| crystal | symmetry | theory | incompressibility [GPa] |
|---|---|---|---|
| monoclinic HfTa2Se6 | C2/m, #12 | r²SCAN+D4 | 36 |
| orthorhombic NbPdTe5 | Pnma, #62 | r²SCAN+rVV10 | 36 |
| tetragonal Ni5SiS2 | I4/mmm, #139 | r2SCAN | 49 |
| orthorhombic CaBeO2 | P212121, #19 | r2SCAN | 147 |
| TlSc4S3 | P63/mmc | r2SCAN | 92 |
| trigonal CrNi15Si24 | P3m1, #156 | r2SCAN | 163 |
| hexagonal Ni12Pt2Si7 | P-6, #174 | r2SCAN | 215 |
| rhombohedral Y4Ir2Cl | R-3m, #166 | r²SCAN+D4 | 47 |